With r²SCAN, we obtain for GaAlB2As4 (Cm) a hole conductivity effective mass (directional harmonic mean) of 0.200 m0.
With PBEsol, we obtain for In₂LaGe₂ (P3̄m1, no. 164) a lowest q = 0 optical phonon frequency ν_opt (minus sign if imaginary) of 69.22 cm⁻¹, a phonon-limited in-plane resistivity ρ_ab at room temperature of 42.10 μΩ cm, an e-ph resistivity at room temperature (I ∥ c) of 224.2 μΩ cm, a λ_e-ph of 0.621 and an electronic MFP λ_e (T = 300 K) of 4.359 nm.
With HSE06, we obtain for FeInCl₆ (P1̄, no. 2) (remark: doubtful: the result may have an error that comes from the set-up or the analysis) a max. atomic spin moment m_s of 4.169 μB.
With LDA, we obtain for ordered Al₀.₅In₀.₅N (Pmc2₁, no. 26) an atomic volume of 12.4 Å3/atom.
Calculations on AlCu₂Ca (R3̄m, no. 166) with HSE06 yield a calculated bandgap energy of 0.00 eV.
With r²SCAN+D3(BJ), we obtain for Ti₂SnZrTe₈ (C2/m, no. 12) a density of electronic states g(E) within roughly 0.4 eV on either side of the Fermi level of 0.420 states/eV per atom and a highest Γ-point phonon frequency of the simulation cell of 240.3 cm⁻¹.
Calculations on AlNb₂Zr (P4/mmm, no. 123) with HSE06 yield a density of electronic states g(E) within roughly 0.2 eV on either side of the Fermi level of 0.740 states/eV per atom, a Hill-averaged shear modulus G_H of 65.66 GPa, a Hill-averaged Young's modulus of 168.1 GPa, a c11 of 194.8 GPa, a c12 of 108.3 GPa and a c13 of 80.66 GPa.
With r²SCAN+rVV10, we obtain for cadmium diphosphide (P3̄m1, no. 164) a density of electronic states g(E) within roughly 0.2 eV on either side of the Fermi level of 0.148 states/eV per atom and an average electron speed at the Fermi level of 6.267 10⁵ m/s.
Calculations on InLuF₄ (C2/c, no. 15) with PET-MAD-S 1.6 (machine-learned potential) yield a lowest q = 0 optical phonon frequency ν_opt (minus sign if imaginary) of 28.30 cm⁻¹.
With OFR2, we obtain for ordered Cd₀.₅Hg₀.₂₅Zn₀.₂₅Se (Pmm2, no. 25) a calculated bandgap energy of 0.37 eV.
With PBEsol, we obtain for ordered Rb₀.₅K₀.₅Se₀.₅S₀.₅ (P3m1, no. 156) (at the lattice parameters of CsKSeS) a calculated min. direct gap of 1.207 eV.
With TPSS, we obtain for Ba2PdCu (R3m) (remark: doubtful: it includes the strain energy of another functional's geometry) a formation enthalpy of -0.26 eV atom⁻¹.